{"compound": "tetragonal W4VRu", "space_group": "P4/mmm", "method": "r2SCAN", "calculated density [g/cm3]": 16.23, "average distance from each atom to its closest neighbor [Å]": 2.690, "lattice parameter a [Å]": 3.111, "lattice parameter c [Å]": 9.380, "mean distance d_avg of the 14 nearest atoms from the W site [Å]": 2.876}
{"compound": "rhombohedral CdZn3STe3", "space_group": "R3m", "method": "PBEsol", "volume [Å3/atom]": 27}